First-principles data

P diffusion along the Σ11 (113)[11̄0] symmetric tilt grain boundary in fcc Ir; RPBE (remark: the same calculation in r2SCAN missed its lab check); segregation energy from its most stable site in bulk Ir (negative if bound): -0.88 eV